At the PBEsol level, CrCS (space group Pmn2₁, #31) (ε_biax = +1.6% in the (001) plane) shows a maximum distance from S to its first-shell neighbors of 1.720 Å and an out-of-plane strain normal to (001) of -0.880 %.
At the rVV10 level, PdSeS (space group P2₁/c, #14) (ε_[001] = -1%, uniaxial) shows a maximum distance from S to its first-shell neighbors of 2.421 Å and a ⟨ε_⊥⟩ of 0.194 %.
At the r²SCAN+D3(BJ) level, PtPdTe2S2 (space group Pm) (-0.8% biaxial strain in the (001) plane) shows a maximum distance from S to its first-shell neighbors of 2.608 Å and an out-of-plane strain normal to (001) of -0.232 %.
According to PBE+D3(BJ), WMo₂ReS₈ (space group Pmm2, #25) (ε_[001] = +1.5%, uniaxial) has a maximum distance from S to its first-shell neighbors of 2.453 Å and a ⟨ε_⊥⟩ of -0.249 %.
At the PBE+D3(BJ) level, W3MoS6Se2 (space group Imm2) (+1% biaxial strain in the (010) plane) shows a maximum distance from S to its first-shell neighbors of 2.419 Å and an out-of-plane strain normal to (010) of -0.334 %.
According to PBEsol, KMoS2 (space group P-1) (+1% uniaxial strain along [100]) has a maximum distance from S to its first-shell neighbors of 2.596 Å and a ⟨ε_⊥⟩ of -0.237 %.
At the rev-vdW-DF2 level, orthorhombic GeS (space group Pnma, #62) (ε_biax = -1.5% in the (100) plane) shows a maximum distance from S to its first-shell neighbors of 2.465 Å and an out-of-plane strain normal to (100) of 0.510 %.
At the PBEsol level, LiGaVS₄ (space group Imma, #74) shows a maximum distance from S to its first-shell neighbors of 2.527 Å.
According to r2SCAN, laffittite (AgHgAsS₃) (ε_biax = -1.6% in the (010) plane) has a maximum distance from S to its first-shell neighbors of 2.934 Å and an out-of-plane strain normal to (010) of 1.277 %.
At the PBE level, HfZrTi2S8 (space group Cmm2) (+1% biaxial strain in the (001) plane) shows a maximum distance from S to its first-shell neighbors of 2.624 Å and an out-of-plane strain normal to (001) of -0.748 %.
At the PBE+D3(BJ) level, Sn₄Se₅S₃ (space group Cm, #8) (ε_[001] = +3%, uniaxial) shows a maximum distance from S to its first-shell neighbors of 2.619 Å and a ⟨ε_⊥⟩ of -0.276 %.
At the PBE+D3(BJ) level, W₂Mo₂S₇Se (space group Cm, #8) (ε_[001] = +1%, uniaxial) shows a maximum distance from S to its first-shell neighbors of 2.421 Å and a ⟨ε_⊥⟩ of -0.171 %.